formula	symmetry	functional	result	measured
cubic CsPbBr3	Pm-3m	DFT-r2SCAN	density ρ 4.584 g/cc; mean nearest-neighbour distance 3.218 Å; cell length a 5.944 Å; average nearest-neighbor distance at the 2-coordinate Br site 2.972 Å	a = 5.874 Å (cubic perovskite); CsPbBr3 (orthorhombic, Pnma): density = 4.87 g/cm³ (300 K)
BaSrIn4P4	P-3m1	DFT-PBE	density ρ 4.811 g/cc; mean nearest-neighbour distance 2.769 Å; cell length a 4.197 Å; unit-cell edge length c 18.29 Å; average nearest-neighbor distance at the 3-coordinate P site 2.670 Å	-